Computed values

compound  space group  case  lab value  method  result
Al2BiP  I-42d  -  -  r2SCAN+rVV10  mass density 4.81 g/cm^3; formation energy with respect to competing phases 66 meV per atom; E_coh per atom 3.69 eV/atom
ZnInTe  Pc  -  -  r2SCAN+rVV10  mass density 6.14 g/cm^3; formation energy with respect to competing phases 36 meV per atom; E_coh per atom 2.60 eV/atom; DOS at the Fermi level 0.14 per eV per atom
Cs2Hg3Sn2  I213  -  -  r²SCAN  mass density 6.10 g/cm^3; formation energy with respect to competing phases 55 meV per atom; E_coh per atom 1.56 eV/atom
TiV2O4  Fd-3m  -  -  r2SCAN+U  mass density 4.59 g/cm^3; formation energy with respect to competing phases -3 meV per atom
Tm4LuOsTe4  P-1  -  -  r2SCAN+rVV10  mass density 9.33 g/cm^3; formation energy with respect to competing phases -37 meV per atom; DOS at the Fermi level 0.37 per eV per atom
Nb6Mn6GeSi5  P-62m  -  -  r²SCAN  mass density 6.97 g/cm^3; formation energy with respect to competing phases 17 meV per atom; E_coh per atom 5.30 eV/atom; DOS at the Fermi level 0.48 per eV per atom
Mg2Cr5C3  I4/mmm  -  -  r²SCAN  mass density 4.95 g/cm^3; formation energy with respect to competing phases 176 meV per atom; E_coh per atom 4.20 eV/atom; DOS at the Fermi level 0.43 per eV per atom
CdBe2O3  Cmc21  -  -  r²SCAN  mass density 5.47 g/cm^3; formation energy with respect to competing phases 59 meV per atom; E_coh per atom 5.21 eV/atom
Ba4Mo2TcO12  P63mc  -  -  r2SCAN+U  mass density 6.38 g/cm^3; formation energy with respect to competing phases 31 meV per atom
Mg3NiO4  Pm-3m  -  -  r²SCAN  mass density 4.42 g/cm^3; E_coh per atom 5.18 eV/atom
CuGa3O5  P21  -  -  r²SCAN  mass density 6.01 g/cm^3; formation energy with respect to competing phases 45 meV per atom; E_coh per atom 4.74 eV/atom
Be(SCN)2  C2  -  -  r2SCAN+rVV10  mass density 2.02 g/cm^3; E_coh per atom 5.06 eV/atom
RbCoO2  C2/c  -  RbCoO2 (orthorhombic, Pbca): density 4.46 g/cm³ (powder, directly measured, not X-ray density)  r2SCAN+U  mass density 4.48 g/cm^3; formation energy with respect to competing phases 23 meV per atom
Ta2MoN5  C2  -  -  r²SCAN  mass density 9.15 g/cm^3; formation energy with respect to competing phases 139 meV per atom; E_coh per atom 6.56 eV/atom
B2S  I41/amd  -  -  r²SCAN  mass density 2.92 g/cm^3; formation energy with respect to competing phases 212 meV per atom; E_coh per atom 5.30 eV/atom
MnScO3  P63cm  -  density 4.48 g/cm³ (hexagonal, LuMnO3 type, X-ray)  r2SCAN+U  mass density 4.47 g/cm^3
Mg3Au  Pmmn  -  -  r²SCAN  mass density 5.94 g/cm^3; E_coh per atom 2.51 eV/atom; DOS at the Fermi level 0.311 per eV per atom
ScGa2N3  P3m1  no spin  -  r²SCAN  mass density 6.22 g/cm^3; E_coh per atom 4.83 eV/atom
YMn2Co3  P6/mmm  -  -  r²SCAN  mass density 6.96 g/cm^3; formation energy with respect to competing phases 99 meV per atom; E_coh per atom 4.21 eV/atom; DOS at the Fermi level 0.63 per eV per atom
Ti4B2C3  P-3m1  no spin  -  r²SCAN  mass density 4.78 g/cm^3; E_coh per atom 7.00 eV/atom; DOS at the Fermi level 0.135 per eV per atom
BaPbSn  P-3m1  -  -  r2SCAN+rVV10  mass density 7.07 g/cm^3; formation energy with respect to competing phases 10 meV per atom; E_coh per atom 3.61 eV/atom; DOS at the Fermi level 0.02 per eV per atom
Al4Ge3  Imm2  -  -  r²SCAN  mass density 3.58 g/cm^3; formation energy with respect to competing phases 48 meV per atom; E_coh per atom 3.67 eV/atom; DOS at the Fermi level 0.14 per eV per atom
GdB2  P6/mmm  -  density 7.92 g/cm³ (hexagonal, theoretical density)  r²SCAN  mass density 7.96 g/cm^3; formation energy with respect to competing phases 64 meV per atom; E_coh per atom 5.99 eV/atom; DOS at the Fermi level 0.42 per eV per atom
Ta6GeBi  P4/mmm  -  -  r²SCAN  mass density 15.44 g/cm^3; formation energy with respect to competing phases 197 meV per atom; E_coh per atom 6.71 eV/atom; DOS at the Fermi level 0.43 per eV per atom